Task: estimate the DFT (LDA) result for the (101) surface of UBiTe (P4/nmm) (7.8 Å film).
Answer: N(E) within ~0.2 eV of E$_F$ 3.587 states/eV per atom, spin polarization around the Fermi energy 88.25 % and highest spin moment of any atom 2.494 μB

Q: What does MS1 give for a (001) film of PtCu2 (about 11 Å thick, with Fe for the outermost Cu)?
A: The N(E) within ~0.2 eV of E$_F$ is 0.573 states/eV per atom, the spin polarization around the Fermi energy is -31.89 % and the highest spin moment of any atom is 3.427 μB.

Q: What does DFT-PBEsol give for the (001) surface of MoCo$_8$ (I4/mmm) (3.5 Å film)?
A: The N(E) within ~0.2 eV of E$_F$ is 1.512 states/eV per atom, the spin polarization around the Fermi energy is -44.75 % and the highest spin moment of any atom is 1.493 μB.

Task: estimate the HSE03 result for the (010) surface of Y2Rh2Zn (Immm) (5.8 Å film) (remark: doubtful).
Answer: N(E) within ~0.2 eV of E$_F$ 0.395 states/eV per atom

Q: What does hybrid DFT (HSE06) give for the (110) surface of RuB (I4$_1$md) (5.0 Å film)?
A: The N(E) within ~0.2 eV of E$_F$ is 0.257 states/eV per atom.

Task: estimate the DFT-PBEsol result for the (100) surface of W2Al5 (P4/mbm) (4.6 Å film).
Answer: N(E) within ~0.2 eV of E$_F$ 0.716 states/eV per atom

Task: estimate the hybrid DFT (HSE06) result for a (101) slab of Sc$_2$ZrGa$_2$ (about 12 Å thick (on the ordered crystal's own axes)).
Answer: N(E) within ~0.2 eV of E$_F$ 0.677 states/eV per atom

Q: What does r2SCAN+SOC give for La2PdIn2 (C2/m)?
A: The N(E) within ~0.2 eV of E$_F$ is 0.707 states/eV per atom.

Q: What does vdW-DF3-opt1 give for a (101) slab of Mg$_5$Zr$_4$ (about 8 Å thick ({103} on the underlying tetragonal axes))?
A: The N(E) within ~0.2 eV of E$_F$ is 1.132 states/eV per atom.

Task: estimate the DFT-PBEsol result for a (010) slab of Mg$_2$CuNiGe$_2$ (about 12 Å thick ({001} on the underlying tetragonal axes)).
Answer: N(E) within ~0.2 eV of E$_F$ 0.541 states/eV per atom

Q: What does rev-vdW-DF2 give for Ca3PdIn3Sn2 (P-62m)?
A: The N(E) within ~0.2 eV of E$_F$ is 0.302 states/eV per atom.

Q: What does DFT (r2SCAN) give for the (10-10) surface of Hf$_3$Pd$_2$In$_3$ (P-62m) (12.9 Å film)?
A: The N(E) within ~0.2 eV of E$_F$ is 0.656 states/eV per atom.

Q: What does DFT (r2SCAN) give for the (010) surface of Cu$_4$Al (P2$_1$/m) (8.3 Å film)?
A: The N(E) within ~0.2 eV of E$_F$ is 0.339 states/eV per atom.

Task: estimate the DFT-PBEsol result for the (100) surface of VTaC2 (C2/m) (6.5 Å film).
Answer: N(E) within ~0.2 eV of E$_F$ 0.517 states/eV per atom

Task: estimate the DFT-PBEsol result for CaPtGa (P-6m2).
Answer: N(E) within ~0.2 eV of E$_F$ 0.575 states/eV per atom, mean Fermi speed 6.201 10⁵ m/s, arithmetic mean of the Voigt and Reuss shear moduli 22.87 GPa, Young's modulus (Voigt–Reuss–Hill average) 62.10 GPa, c$_{11}$ 149.6 GPa and c$_{12}$ 116.9 GPa

Task: estimate the WC result for the (110) surface of half-Heusler HoPdBi (4.7 Å film) (remark: doubtful: the run may have ended in a false, metastable or unconverged electronic or spin state).
Answer: N(E) within ~0.2 eV of E$_F$ 0.139 states/eV per atom, spin polarization around the Fermi energy 27.65 % and highest spin moment of any atom 4.071 μB